initially bare a-InGaZnO4 with 3.4 HCl adsorbed per nm² (1.16 nm² cell) was studied in r2SCAN+rVV10 (remark: a rebuilt layer, which a real surface needn't reach; from a provisional projection; one patch of a glass that a learned potential made), where its mean ICOHP of the intact back bonds to Ga, In, Zn before the modification (surface O bonded to 1 H of the added atoms) equals -5.16 eV and its mean ICOHP of the intact back bonds to Ga, In, Zn after the modification (surface O bonded to 1 H of the added atoms) equals -3.69 eV.